Calculated properties

KYSiSe<sub>2</sub>S<sub>2</sub> (P2<sub>1</sub>, No. 4) by HSE06 => average distance between each S atom and its closest neighbour 2.116 Å, average distance between each Se atom and its closest neighbour 2.259 Å